At the r2SCAN + SOC level, C<sub>10</sub>H<sub>11</sub>BrN<sub>4</sub> (space group P-1) shows a valence spin splitting of 0.00 meV, a valence spin splitting coefficient α of 0.00 eV Å, a conduction spin splitting of 0.00 meV and a conduction spin splitting coefficient α of 0.00 eV Å.

At the r2SCAN+U level, Ni<sub>2</sub>Rh<sub>3</sub>O<sub>8</sub> (space group C2/m) shows a resistivity times mean free path along worst axis of 248 ×10⁻¹⁶ Ω m².

According to r2SCAN+rVV10, Ba<sub>2</sub>NiCuSb<sub>2</sub> (space group P-6m2) has a permittivity at 633 nm (ε1) of 6.5 and a permittivity at 633 nm (ε2) of 9.0.

At the r2SCAN+rVV10 level, Fr3PaTe8 (space group I-42m) shows a formation energy of -0.84 eV per atom.

According to r2SCAN+rVV10, C<sub>18</sub>H<sub>14</sub>Cl<sub>2</sub>OTi (space group P-1) has a field gradient Vzz (Ti) of -3.79 ×10²¹ V/m², a field gradient's asymmetry (Ti) of 0.51, a quadrupole coupling size (Ti) of 22.6 MHz, a highest NQR line (Ti) of 4.71 MHz, a field gradient Vzz (O) of 11.5 ×10²¹ V/m² and a field gradient's asymmetry (O) of 0.42.

At the r2SCAN level, Pd<sub>2</sub>Pt<sub>3</sub>Zn<sub>3</sub> (space group Immm) shows an absorption of a small sphere in water (400 to 700 nm) of 16 μm²/μm³ and an absorption of a small sphere in water (700 to 1350 nm) of 4.2 μm²/μm³.

At the r2SCAN+rVV10 level, La<sub>4</sub>YBi<sub>5</sub> (space group I4/m) shows a states at Fermi level with spin-orbit coupling of 0.17 per eV per atom.

At the r2SCAN level, NbPd<sub>5</sub>As (space group P4/mmm) shows an interband ε2 (0.5 eV) of 60, an interband ε2 (0.75 eV) of 38, an interband ε2 (1 eV) of 29, an interband ε2 (1.25 eV) of 27, an interband ε2 (1.5 eV) of 38 and an interband ε2 (2 eV) of 30.